First-principles data

Q: What does DFT-r2SCAN give for MnPd4Au4 (I4/mmm)?
A: The shear modulus is 45.3 GPa, the Young's modulus is 124 GPa, the Poisson ratio (ν) is 0.37, the mass density is 14.6 g cm⁻³, the bulk modulus is 162 GPa and the universal anisotropy factor AU is 0.83.

Q: What does r²SCAN shifted to the HSE06 gap give for Cu2Ge(PO4)2(OH)2·4H2O (P21/c)?
A: The optical absorption edge at 1 μm⁻¹ (direct transitions only) is 5.20 eV, the calculated absorption edge offset above Eg is 0.55 eV, the optical absorption edge at 10 μm⁻¹ (direct transitions only) is 6.24 eV, the direct-transition absorption coefficient α(589 nm) is 0.00 per μm and the η_max of an ideal 0.5 μm thick solar cell (direct transitions only) is 0.0 %.

Task: estimate the r²SCAN+rVV10 result for NaYTeS (R3m).
Answer: energy separation between the two highest valence bands 0.00 eV

Task: estimate the DFT-r2SCAN result for Ti8BiSb2 (C2/m).
Answer: number of 3d electrons per titanium atom in filled states 3.0, centroid of the occupied Ti 3d PDOS (EF = 0) -1.41 eV, number of 6s electrons per bismuth atom in filled states 1.6, centroid of the occupied Bi 6s PDOS (EF = 0) -12.10 eV, number of 6p electrons per bismuth atom in filled states 3.8 and centroid of the occupied Bi 6p PDOS (EF = 0) -3.98 eV

Q: What does r²SCAN+rVV10 give for Ag1 K5 O2 Te1 (P4/mmm)?
A: The bulk modulus B0 is 26 GPa.

Q: What does DFT-r2SCAN give for Ca1 Cu1 Zn4 (Pmma)?
A: The reflectivity at 450 nm is 66 %, the reflectivity at 550 nm is 63 %, the reflectivity at 633 nm is 67 % and the reflectivity at 650 nm is 68 %.

Task: estimate the r²SCAN+rVV10 result for Ce1 Se6 Tl3 Y2 (C2/m).
Answer: magnetic polarization J 0.033 T

Q: What does r²SCAN+SOC give for C12H8CdN2O5 (P-1)?
A: The r2SCAN+SOC band gap is 2.82 eV.

Q: What does DFT-r2SCAN give for Al8 Ba1 Pd4 (I4/mmm)?
A: The bare plasma frequency ωpl is 4.21 eV, the vF,rms is 6.83 ×10⁵ m/s, the ρ·λ is 20.6 ×10⁻¹⁶ Ω m², the ωp,min is 3.62 eV, the Drude plasma energy (maximum over directions) is 4.47 eV and the ρ0λ along the best axis is 18.9 ×10⁻¹⁶ Ω m².

Q: What does r²SCAN+rVV10 give for K1 Pu1 Se3 Zn1 (Cmcm)?
A: The potassium electric field gradient (Vzz) is -0.26 ×10²¹ V/m², the EFG asymmetry (K) is 0.47, the K NQCC (absolute value) is 0.374 MHz, the highest ν_NQR(K) is 0.194 MHz, the zinc electric field gradient (Vzz) is -3.97 ×10²¹ V/m² and the EFG asymmetry (Zn) is 0.29.

Q: What does DFT-r2SCAN give for FePt2 (P-62m)?
A: The heat of formation is -0.3 eV/atom.

Q: What does DFT-r2SCAN give for H5 Sr1 Ti1 (Pnma)?
A: The bulk modulus B0 is 48 GPa.